{"formula": "Na(110)/rock salt-structured MgO(001)", "xc": "r2SCAN+rVV10 with HSE06 band edges", "electron barrier [eV]": 2.48}
{"formula": "Zn0.3125Cd0.625Mg0.0625S/CdMgS (Cd content 50%), strained to GaAs (001)", "xc": "HSE06 with spin–orbit coupling", "electron barrier from the first layer into the second [eV]": 0.302, "hole barrier from the first layer into the second [eV]": 0.339, "computed first layer's gap [eV]": 2.485, "computed second layer's gap [eV]": 3.126}